Calculated properties

gas-phase Ni(dmap)2 + CH3 ⟶ Ni(CH3N(CH2)CH2CH(CH3)O)(dmap) + CH4 (dmap: 1-dimethylamino-2-propoxide) was studied in ωB97X-V (remark: spin-contaminated), where its q_Ni (Hirshfeld, product 1) equals 0.27 e.

An O atom (bonded to H and C; donating an H bond to O) of intact adsorbed acetylacetone (enol) on HfO2(001) (monoclinic, hydroxylated, bridging OH at 7.6 nm⁻²) (coverage 0.95 per nm²) was studied in PBEsol ΔSCF on r2SCAN+rVV10 geometries (remark: not checked against measurements; at best metastable, as a reacted form is lower), where its core-level O 1s binding-energy shift relative to O bonded to H and C in gaseous Hacac equals -0.74 eV.

Within PBEsol on rescaled r2SCAN geometries, the Cu_Mo–P_Mo defect pair in molybdenum (Im-3m, cubic) (108-site supercell, 2.64 Å apart, on lattice sites 2.73 Å apart, sharing 3 host neighbours) (remark: the same calculation in r2SCAN missed its lab check on indium's pairs in Cu and Ag; may not be converged with the k-mesh) is found to have an E_bind (> 0 attractive, < 0 repulsive) of -0.059 eV.

Within PBEsol on HSE06 geometries, Si on Al's site next to Zn on Al's site in α-Al2O3 (R-3c) (charge +1, spin 1/2, about C1 symmetry, nucleus: O with 3 Al at 1.86 to 1.95 Å and 1 Zn at 2.07 Å, with the most spin) is found to have an isotropic part of the ¹⁷O hyperfine tensor of -16.1 MHz, a ¹⁷O dipolar hyperfine coupling T (A∥ = a_iso + 2T) of -26.5 MHz, a ¹⁷O quadrupole coupling constant of -2.62 MHz and a Voronoi spin population of the atom of 0.165 electrons.

a Si vacancy with added 2 H near the interface of nitrided SiO2 on 4H-SiC(11-20) (2.2 Å into the 4H-SiC from interface 1) was studied in HISS (remark: one site in one model; the defect moves or rebonds away from this site; includes a wider rearrangement of the stack; a broken-symmetry spin state; the same calculation in HSE06 missed its lab check), where its (+2/0) charge transition level above the VBM of 4H-SiC equals 0.76 eV.

Within DFT-r2SCAN, the Ti_Ni substitution at the CSL Σ5 (310)[001] symmetric tilt boundary in CaF2-structured NiSi2 (one solute atom per 0.92 nm²) (remark: not checked against measurements; may depend strongly on the coverage; the fracture surfaces are metastable; the cut leaves faces that lie above the crystal's plain ones) is found to have a change in Griffith work of interfacial separation per solute atom (Rice-Wang, negative if embrittling), solute at the energetically preferred site on either fracture surface of -0.06 eV, a change in ideal work of separation per area, solute in its most stable free-surface site on either side of -0.01 J/m^2 and a free-surface segregation energy from its most stable form, off the lattice sites beside an empty Ni site, in bulk NiSi2 (negative if bound) (solute at its most stable site on either fracture surface) of -2.16 eV.

inward diffusion of B at the ferromagnetic Ni(100) surface (1.8 B atoms/nm², from its most stable site up to 2.15 Å deep to that 2.15 to 4.3 Å deep) was studied in r2SCAN+rVV10 on rescaled rev-vdW-DF2 geometries (remark: not checked against measurements; a host atom moved far off its site; a whole plane shifted sideways, so it may depend on the slab's size; the saddle leads to a state with a displaced host atom; not the effective barrier, as the route passes a lower minimum that would trap the atom), where its saddle-point energy relative to the initial site, ZPE not included equals 1.65 eV.

W_ad on the Si-terminated (112) surface of WSi2 (C11b) (top atoms shifted to the lowest form found in the cut's own cell) was studied in DFT-PBEsol (remark: the same calculation in r2SCAN missed its lab check on pure metals' adatoms; its lowest form is W on Si's site plus Si adatom; a lower path may exist; may depend on the cell's size; this form of the face wouldn't be stable in equilibrium), where its diffusion barrier Em along [11-1] equals 1.56 eV, its TS energy along [11-1] relative to the unreconstructed defect equals 1.43 eV, its migration energy barrier transverse to [11-1] equals 1.32 eV and its E_saddle (⊥ [11-1], relative to the unreconstructed defect) equals 1.19 eV.

Within PBEsol on HSE06 geometries, an O vacancy with added H (charge +3; 2.2 Å into the amorphous HfO2 from the SiO2/HfO2 interface nearest the channel's upper face; nearest its centre are H at 0.0 Å, O at 1.0 Å and O at 1.6 Å) in a stack of Si(001)/SiO2/HfO2 structure with lanthanum incorporated in the gate dielectric (remark: atoms' shifts narrowly missed their lab check; one small model of the interface; includes a wider rearrangement of the stack; atoms move off their sites; the passivant doesn't stay bonded at the defect) is found to have an initial-state O 1s XPS shift produced by the defect at a single atomic site 3.2 Å from its center of 0.93 eV, an initial-state O 1s XPS shift produced by the defect at a single atomic site 3.3 Å from its center of 1.03 eV, a defect-induced initial-state O 1s binding-energy shift for one atom 3.8 Å from the defect center (lower-valued of 2 site types at that distance) of 0.14 eV and an initial-state contribution to the defect-induced O 1s binding-energy shift ΔEB of an individual atom 3.8 Å from the defect center (algebraically higher of 2 distinct shifts at that distance) of 0.23 eV.

An F atom (in F5Mo; bonded to Mo; F-Mo 1.82 Å; one of 3 alike) of reacted MoF6 (split into F5Mo (on O and Sn) and F (on Sn)) on bare rutile SnO2(110) (coverage 0.78 per nm²) was studied in r2SCAN on r2SCAN+rVV10 geometries (remark: other products may be lower; less sure, as electrons probably drifted into a level that the hole pulls down), where its Bader charge of F with the core hole (hole charge included) equals 0.05 e and its change in adsorbate Bader electron population from the ground state to the core-hole state (overestimates electron transfer) equals 0.33.

Within harmonic transition-state theory on rev-vdW-DF2, the reaction Al(EtCp)(CH3)2* → Al(EtCp)(CH3)* + CH3* on Al-terminated NiAl(100) (remark: this method missed its lab check on barriers) is found to have a common logarithm of the reaction probability per molecule striking the surface from the gas at 300 °C of 0.0.

A Ru dopant on a Si site (Ru_Si) in 4H-carborundum (4H polytype, hexagonal (h) Si site, charge +1, 1 unpaired electron) was studied in DFT-r2SCAN (remark: rough, as its electronic state depends on the k-points; sensitive to a small gap between the defect's levels), where its force constant k of the Ru–C stretch (3 nearest C atoms) equals 11.6 eV/Å² and its k_stretch(Ru–C) for the 4th nearest C equals 11.7 eV/Å².

Within r2SCAN + Landauer transport, cobalt replacing ruthenium at a Σ9 (221)/[1-10] symmetrical tilt grain boundary in RuAl with the CsCl structure (3.75 solute atoms per nm²) (remark: this method missed its lab check on pure metals' clean boundaries; the functionals differ widely on the added resistance; what a magnetic solute adds depends strongly on the functional; the functionals differ on the solute's moment; may not be converged) is found to have an additional specific resistance due to the solute of 0.443 fΩ m², an area-normalized resistance of 1.29 fΩ m², a mean reflection coefficient for electrons of 64.1 % and an areal Landauer conductance of 0.4956 ×10¹⁵ S/m².

Mg substituting for Ga, with H added, near the a-HfO2/a-InGa3Zn2O8 interface (2.9 Å into the amorphous InGa3Zn2O8 from interface 1) was studied in DFT-r2SCAN (remark: one site in one model; its depth differs with its charge; not checked against measurements), where its Eb (positive if bound) vs. interstitial H 4.9 Å into amorphous InGa3Zn2O8, EF at the valence band maximum of amorphous InGa3Zn2O8 equals 0.05 eV.

The N-vacancy pair (N_O–V_Ga) in monoclinic gallia (on the Ga site with 4 O neighbours at a mean 1.84 Å and the O site with 3 Ga neighbours at a mean 1.87 Å, net spin 0 μB at charge +2 and 1 μB at charge +1) was studied in DFT-r2SCAN (remark: one charge is never the lowest (negative U); the same atoms are lower as another defect; it has rearranged away from the named sites), where its ΔQ (+2/+1) equals 2.81 amu^½ Å and its max. atomic displacement, +2/+1 equals 0.20 Å.

Within DFT-r2SCAN, an In atom (bonded to 5 O at 2.04 to 2.22 Å) in amorphous In-Zn-O with In:Zn = 2:1 (defect-free, quenched sample 8) (remark: such values missed their lab check, which had only other elements; a learned potential made the glass; the sign means little, as η is near 1) is found to have a ¹¹⁵In NQCC (C_Q) of 148 MHz and an EFG asymmetry parameter η of 0.98.

HF/H3PO4-mediated aqueous cleavage of the B-O bond, borosilicate glass cluster model BF2-OSi(OH)3 (3 further explicit waters, etchant at 1 mol/L, its parts already together, associative path) was studied in ωB97M-V/SMD//B3LYP-D4 (remark: this method missed its lab check), where its G(reactant complex) − G(separated reactants) at 25 °C equals 17.3 kJ/mol, its relative Gibbs energy of intermediate 1 (adduct, 25 °C, separated reactants = 0) equals -42.5 kJ/mol, its ΔG of the second intermediate vs. separated reactants (adduct, 25 °C) equals -26.2 kJ/mol and its ΔGPC relative to isolated reactants (T = 25 °C) equals -32.1 kJ/mol.

A Co dopant on a B site (Co_B) in cubic boron nitride (neutral, 2 unpaired electrons, 1e20 defects/cm³) was studied in r2SCAN + T-matrix and Boltzmann transport (remark: this method missed its lab check; leaves out scattering by the defect's spin or reorientation; rough, as its electronic state depends on the k-points; the force constants are rough), where its average phonon-defect scattering rate at 3 THz due to force-constant changes only equals 0.57 ns⁻¹, its average phonon-defect scattering rate at 4 THz due to force-constant changes only equals 2.1 ns⁻¹, its average phonon-defect scattering rate at 6 THz due to force-constant changes only equals 16 ns⁻¹, its average phonon-defect scattering rate at 8 THz due to force-constant changes only equals 110 ns⁻¹, its average phonon-defect scattering rate at 12 THz due to force-constant changes only equals 230 ns⁻¹ and its average phonon-defect scattering rate at 16 THz due to force-constant changes only equals 130 ns⁻¹.

A Pd dopant on a Ga site (Pd_Ga) in wurtzite gallium mononitride (charge 0, spin 3/2, about C3v symmetry, nucleus: Pd with 4 N at 2.09 Å, part of the defect and with the most spin) was studied in r2SCAN on HSE06 geometries, where its Voronoi spin population of the atom equals 1.383 electrons.

Within HSE06 on r2SCAN geometries, diamond-structure Si (Fd-3m) in which Zn replaces 1.56% of the atoms (N_Zn = 7.7×10²⁰ cm⁻³) (periodic array of neutral dopants, at the undoped r2SCAN lattice, no spin-orbit coupling) (remark: not checked against measurements; its carriers are neither clearly free nor bound) is found to have a shift of the conduction band minimum on doping, referenced to the host atomic cores of 0.077 eV, an unfolded spectral weight of the conduction band minimum of 98 % and a CBM weight on Zn of 1.1 %.

GaSb (F-43m) at 6.25% Se occupancy of the Sb site (1.1×10²¹ Se atoms per cm³) (periodic array of neutral dopants, at the undoped r2SCAN+rVV10 lattice, no spin-orbit coupling) was studied in LAK on r2SCAN geometries (remark: the same calculation in HSE06 missed its lab check; the mass is rough, as the band is strongly mixed; the sampled k-points may miss some valleys), where its electron conductivity effective mass equals 0.229 mₑ and its intraband plasma frequency equals 2.57 eV.

The reaction GaCl(g) → GaCl* (adsorption of a growth species) on bare GaP(110) (1.25 nm² cell) was studied in r2SCAN+rVV10 (remark: not checked against measurements), where its adsorption energy, negative when bound equals -1.56 eV.

A W dopant on an In site (W_In) in c-indium sesquioxide (C2-symmetric In site, charge +3) was studied in HSE06 (partly with r2SCAN force constants) + T-matrix (remark: not checked against measurements; the defect's scattering is probably a little low; a charged defect's resonance can depend on the cell's size), where its f_res,min from the phonon scattering phase shifts, sharp or broad resonance equals 2.5 THz.

Within CCSD(T) with measured sublimation enthalpies and rev-vdW-DF2's formation energy of the solid, the reaction 5 AlH3(N(CH3)3)(g) + Ni(CH2CHCH2)2(g) → NiAl3(s) + 2 AlH2(CH2CHCH2)(g) + 5 N(CH3)3(g) + 11/2 H2(g) is found to have a reaction enthalpy at 298 K of 0.10 eV.

Within r2SCAN+rVV10, the etch step Cl2(g) → Cl (on a further Ge) + Cl (on the site's own Ge and its neighbour Ge), with the surface's Ge-Ge and Ge-Ge parted (the first reaction of Cl2 near the Ge-Ge back bond of (*Ge)(*GeH)2GeCl) on Ge(110) with one H bonded to every outermost Ge atom (1.36 nm² cell) (remark: not checked against measurements) is found to have an adsorption energy before reaction (negative if bound) of -0.28 eV and a reaction energy from the separated reactants to the product of -0.76 eV.

Within r2SCAN-D4/SMD//B3LYP-D4, the aqueous oxidation of the Si-Ge bond of SiH2-Ge on an edge of a ten-atom cage cut from silicon and capped with H, as on a (100) face, with Si elsewhere (a cluster model of SiGe) by H2O2 (3 further explicit waters, etchant at 1 mol/L, multistep oxidation) (remark: this method missed its lab check; in ωB97M-V/SMD it lies below a neighboring minimum, so is no barrier from that side) is found to have a Gibbs activation energy ΔG‡ of TS1 measured from the separate reactants (2 H transfers with formation of the Si-O bond, 25 °C) of 77.7 kJ/mol.

Within PBEsol on HSE06 geometries, the Al-P pair (Al_Ge–P_Ge) in hexagonal germanium oxide (charge +1, spin 1/2, about C1 symmetry) (remark: HSE06, which gave the structure, may spread the hole too far) is found to have a net spin magnetization summed over all Al sites of -0.01 electrons, a net spin magnetization summed over all Ge sites of -0.01 electrons, a net spin magnetization summed over all O sites of 1.02 electrons and a net spin magnetization summed over all P sites of 0.00 electrons.

Within r2SCAN with half a core hole, an O atom (neighbours Ga at 1.83 Å (which has 4 O), Zn at 1.90 Å (4 O), In at 2.13 Å (5 O)) in amorphous In-Ga-Zn-O (In:Ga:Zn = 1:2:1) (defect-free, quenched sample 6, 1 eV broadening, energy scale calibrated to ZnO's measured peak) (remark: such values missed their lab check; a learned potential made the glass) is found to have an O K-edge onset energy (σ = 0.25 Mb) of 531.83 eV, a center of gravity of the O K-edge absorption from 528 to 548 eV of 539.08 eV and an O K-edge absorption peak energy (single peak) of 537.6 eV.

Si3H8 adsorbed on Si-terminated MnP-type RhSi(011) (axes b < a < c) precovered with 4.4 PF3 per nm² (1.58 nm² cell) was studied in rev-vdW-DF2 (remark: this method missed its lab check on clean surfaces; it may split as it lands), where its energy of adsorption (negative = exothermic) equals -0.39 eV.

A (10-10) slab of silicon(IV) oxide (P3_121, trigonal) (α-quartz structure, 17.0 Å slab, a corrugated cut whose sides interlock by 1.15 Å, with O outermost on both sides, reconstructed in a cell of 7.31 × 7.31 Å at 96°, on one of the slab's two faces, for the O atom 1.11 Å below the outermost atom) was studied in DFT-r2SCAN (remark: the slab may have begun to change phase, so it may depend on the thickness; may depend on the slab's thickness), where its QTAIM atomic charge equals -1.62 e and its minimum O-Si distance equals 1.656 Å.

Within r2SCAN-D4/SMD//B3LYP-D4, the aqueous cleavage of the Hf-O bond of Hf(OH)3-OZr(OH)3 (a cluster model of doped or mixed HfO2) by water (3 further explicit waters, in pure water, hydrolysis) (remark: this method missed its lab check; the change with temperature is unreliable; the metal has fewer neighbors than in many solids, so may react far more easily than its film; the metal may hold too few waters; ωB97M-V's barriers on metals are below measured ones; forms with a further bridge, which can be much lower, were left out) is found to have a lg(k/s⁻¹) per bond from Eyring theory in pure H2O at 80 °C of 5.7.

A C dopant on an O site (C_O) in hexagonal lanthanum(III) oxide (P-3m1, trigonal) (net spin 1 μB at charge +3 and 2 μB at charge +2, in a metastable form at charge +2) was studied in DD-r2SCAN (remark: one charge is never the lowest (negative U)), where its charge-state transition level (3+/2+) referenced to the VBM equals 4.47 eV and its charge-state transition level (3+/2+) under the CBM equals 1.56 eV.